formula, space group, system, method, result
KNa4CuO2Se, P4/mmm, "+3% uniaxial strain along [001], other dimensions held", LDA, E_strained − E_unstrained 5.440 meV atom⁻¹; stress along the uniaxial loading direction (positive for tension) 2.731 GPa
Cu3AsS4, P-43m, +0.8% biaxial strain in the (001) plane, PET-OMAD-S (machine-learned potential), E_strained − E_unstrained 0.546 meV atom⁻¹; average of the two in-plane principal stresses (tension taken as positive) 0.604 GPa
trigonal Zn2Cd4SeTe5, P3m1, "(0001) biaxial strain, ε∥ = +3%, ε⊥ = 0", CHGNet 0.3.0 (machine-learned potential), E_strained − E_unstrained 11.98 meV atom⁻¹; average of the two in-plane principal stresses (tension taken as positive) 1.877 GPa
rhombohedral aluminium carbide, -, "(10-10) biaxial strain, ε∥ = -3%, ε⊥ = 0", r2SCAN, E_strained − E_unstrained 29.42 meV atom⁻¹; average of the two in-plane principal stresses (tension taken as positive) -14.62 GPa
zinc-blende MgSe, F-43m, +1.2% biaxial strain in the (001) plane, r2SCAN, E_strained − E_unstrained 1.064 meV atom⁻¹; average of the two in-plane principal stresses (tension taken as positive) 0.545 GPa
orthorhombic CsRb2MgBr5, Immm, "biaxial ε∥ = +1.5%, (100) plane", PBEsol, E_strained − E_unstrained 1.785 meV atom⁻¹; average of the two in-plane principal stresses (tension taken as positive) 0.509 GPa
tetragonal Lu2CrO6, I-42m, "+1.5% shear, axes [110] and [001]", r2SCAN, E_strained − E_unstrained 0.243 meV atom⁻¹; shear stress component 0.404 GPa
cubic C (carbon), Fd-3m, "(110) biaxial strain, ε∥ = +3%, ε⊥ = 0", PET-OMat-S+D3(BJ) (machine-learned potential), E_strained − E_unstrained 36.20 meV atom⁻¹; average of the two in-plane principal stresses (tension taken as positive) 32.25 GPa
orthorhombic ScGaAl2N4, Pmm2, "(001) biaxial strain, ε∥ = +4.5%, ε⊥ = 0", PBEsol, E_strained − E_unstrained 51.21 meV atom⁻¹; average of the two in-plane principal stresses (tension taken as positive) 14.71 GPa
2H-silicon carbide, P63mc, "+2.4% uniaxial deformation along [1-100], cell otherwise fixed", rSCAN, E_strained − E_unstrained 9.490 meV atom⁻¹; stress along the uniaxial loading direction (positive for tension) 12.29 GPa
monoclinic Ba2LaNbO6, C2/m, -1% [100] uniaxial strain, PET-MAD-S 1.6 (machine-learned potential), E_strained − E_unstrained 0.739 meV atom⁻¹; stress along the uniaxial loading direction (positive for tension) -1.471 GPa
tetragonal ordered Sn0.3Si0.7, I-4m2, -3% [110] uniaxial strain, r2SCAN, E_strained − E_unstrained 6.315 meV atom⁻¹; stress along the uniaxial loading direction (positive for tension) -2.679 GPa
monoclinic TaPtSe3Te, Cm, "(100) biaxial strain, ε∥ = -3.6%, ε⊥ = 0", vdW-DF-cx, E_strained − E_unstrained 31.58 meV atom⁻¹; average of the two in-plane principal stresses (tension taken as positive) -6.561 GPa
rhombohedral WSTe, R3m, "biaxial ε∥ = -1.5%, (0001) plane", rev-vdW-DF2, E_strained − E_unstrained 6.782 meV atom⁻¹; average of the two in-plane principal stresses (tension taken as positive) -3.314 GPa
cubic Cs2LiTlCl6, Fm-3m, "biaxial ε∥ = +1.5%, (001) plane", SevenNet-l3i5 (machine-learned potential), E_strained − E_unstrained 0.767 meV atom⁻¹; average of the two in-plane principal stresses (tension taken as positive) 0.267 GPa
tetragonal TiNbMoZn, P4mm, "-3% uniaxial deformation along [001], cell otherwise fixed", PET-OMat-S (machine-learned potential), E_strained − E_unstrained 8.592 meV atom⁻¹; stress along the uniaxial loading direction (positive for tension) -5.848 GPa
zinc-blende CdS, F-43m, -2% uniaxial strain along [001], LDA, E_strained − E_unstrained 0.851 meV atom⁻¹; stress along the uniaxial loading direction (positive for tension) -0.542 GPa
SnGe5N8, F-43m, +1.6% biaxial strain in the (001) plane, BEEF-vdW, E_strained − E_unstrained 4.711 meV atom⁻¹; average of the two in-plane principal stresses (tension taken as positive) 4.412 GPa
A15 Ti3Ir, -, "(001) biaxial strain, ε∥ = +3.6%, ε⊥ = 0", SevenNet-l3i5 (machine-learned potential), E_strained − E_unstrained 43.01 meV atom⁻¹; average of the two in-plane principal stresses (tension taken as positive) 10.82 GPa
rhombohedral LaCuO3, R-3c, "+2.4% uniaxial deformation along [11-20], cell otherwise fixed", MACE-MPA-0 (machine-learned potential), E_strained − E_unstrained 4.758 meV atom⁻¹; stress along the uniaxial loading direction (positive for tension) 5.134 GPa
tetragonal TiTa2Nb3, P4/mmm, -3% [110] uniaxial strain, CHGNet 0.3.0 (machine-learned potential), E_strained − E_unstrained 2.164 meV atom⁻¹; stress along the uniaxial loading direction (positive for tension) -1.462 GPa
orthorhombic Ga2AlP2As, Imm2, "(010) biaxial strain, ε∥ = +3%, ε⊥ = 0", GFN1-xTB (tight binding), E_strained − E_unstrained 18.47 meV atom⁻¹; average of the two in-plane principal stresses (tension taken as positive) 4.120 GPa
rhombohedral ZnHfO3, R3c, +1.5% [1-100] uniaxial strain, PBEsol, E_strained − E_unstrained 1.668 meV atom⁻¹; stress along the uniaxial loading direction (positive for tension) 3.110 GPa
ZrRuFeSn, F-43m, "+2.4% uniaxial strain along [110], other dimensions held", r2SCAN+rVV10, E_strained − E_unstrained 9.435 meV atom⁻¹; stress along the uniaxial loading direction (positive for tension) 7.783 GPa